## Cu<sub>2</sub>ZnZrSSe<sub>3</sub> [P1]
DFT (PBEsol) results
theoretical band gap: 0.8 eV

## MnCo3 [R-3m]
WC results
theoretical band gap: 0.0 eV

## 1T-tantalum(IV) sulfide
HSEsol results
theoretical band gap: 0.0 eV

## La<sub>2</sub>Ni<sub>2</sub>SnSiAs<sub>2</sub> [P4mm], ε<sub>biax</sub> = +1% in the (001) plane, all other strains zero
HSE06 hybrid DFT results
theoretical band gap: 0.0 eV

## Hf<sub>2</sub>Ta<sub>2</sub>S<sub>5</sub>Se<sub>3</sub> [P3m1]
DFT-LDA results
theoretical band gap: 0.0 eV

## Mg4CuGa [I422], +2.4% biaxial strain in the (110) plane, other dimensions held
HSE06 hybrid DFT results
theoretical band gap: 0.0 eV

## KAuC<sub>2</sub>N<sub>2</sub> [R-3m]
DFT (PBEsol) results
theoretical band gap: 3.2 eV

## hexagonal zirconium monoxide, +1.5% isotropic strain within the (0001) plane
HSE06 hybrid DFT results
theoretical band gap: 0.0 eV

## lead metaborate [Cccm]
HSE06 hybrid DFT results
theoretical band gap: 3.7 eV

## FeBi2O6 [Pnnm]
LDA+U results
theoretical band gap: 0.0 eV

## AlGaP<sub>2</sub>Te<sub>4</sub>Se<sub>4</sub> [P1], +0.5% [100] uniaxial strain
rev-vdW-DF2 results
theoretical band gap: 0.7 eV

## ordered CaS<sub>0.25</sub>Se<sub>0.75</sub> [Cmmm]
DFT (PBEsol) results
theoretical band gap: 1.9 eV

## Sc<sub>8</sub>Fe<sub>3</sub>RuPd<sub>4</sub> [I4/mmm], external pressure of 6 GPa
DFT (PBEsol) results
theoretical band gap: 0.0 eV

## C<sub>15</sub>H<sub>10</sub>O<sub>2</sub> [P-1]
r2SCAN-L results
theoretical band gap: 1.8 eV

## Ge<sub>2</sub>H<sub>6</sub>Zn [P2<sub>1</sub>/c]
r2SCAN+D3(BJ) results
theoretical band gap: 2.8 eV

## KLuFeCl<sub>6</sub> [P312]
WC results
theoretical band gap: 0.0 eV